PBEsol gives Cu substituting for Fe in Fe2MnSnN (P4/mmm) (1 in 12) (remark: doubtful) a substitution energy of 1.19 eV. PBEsol gives substitutional lithium on the magnesium site (site 1 of 2) in Mg2HfZrN4 (No. 10) (1-in-8 replacement) a substitution energy of 2.00 eV. LDA gives substitutional iodine on the selenium site (site 5 of 5) in Zr2Sn3S5Se5 (No. 156) (1-in-15 replacement) (remark: doubtful: it includes the strain energy of another functional's geometry) a substitution energy of -0.26 eV. PBEsol predicts that substitutional tin on the silicon site (site 4 of 9) in ordered Ge2.5Si4.5C (No. 6) (1-in-18 replacement) has a substitution energy of 0.85 eV. SevenNet-0 (machine-learned potential) predicts that substitutional bromine on the boron site in YB6 (yttrium hexaboride) (No. 221) (1-in-24 replacement) has a substitution energy of 3.04 eV. HSE06 predicts that Sn substituting for In in Sr2Pt4Zn3In (P-4m2) (1 in 4) has a substitution energy of -0.11 eV. r²SCAN gives Si substituting for Al (site 1 of 4) in Al6As5Sb (Pmm2) (1 in 12) (remark: doubtful) a substitution energy of 2.04 eV. PET-OMat-S (machine-learned potential) gives substitutional aluminum on the germanium site in chalcopyrite cadmium germanium arsenide (No. 122) (1-in-10 replacement) a substitution energy of -0.76 eV. r²SCAN+rVV10 predicts that Fe substituting for Ge in ZrGeO4 (I41/a) (1 in 8) has a substitution energy of 2.10 eV. PBEsol gives substitutional hafnium on the molybdenum site (site 3 of 3) in Ta6WMo5 (No. 12) (1-in-10 replacement) a substitution energy of 0.94 eV. SevenNet-0 (machine-learned potential) gives substitutional oxygen on the sulfur site (site 1 of 2) in Ag2HgSnS3Se (No. 8) (1-in-12 replacement) a substitution energy of -0.60 eV. PBEsol gives substitutional zirconium on the niobium site in Nb6RhAu (No. 200) (1-in-24 replacement) a substitution energy of -0.22 eV. r²SCAN gives Ca substituting for Sr (5-fold site) in Sr5InGa5 (P-6m2) (1 in 15) a substitution energy of -0.09 eV. PET-OMat-S (machine-learned potential) gives Ag substituting for Ni in TaNi (P63/mmc) (1 in 18) a substitution energy of 1.79 eV. HSE06 gives Br substituting for S (site 4 of 4) in ZrMoS4 (P-3m1) (1 in 32) (remark: doubtful: it includes the strain energy of another functional's geometry) a substitution energy of 0.96 eV. SOGGA gives substitutional nickel on the copper site (site 1 of 4) in PdAu2Cu4Sn5 (No. 156) (1-in-12 replacement) (remark: doubtful: it includes the strain energy of another functional's geometry) a substitution energy of -0.58 eV.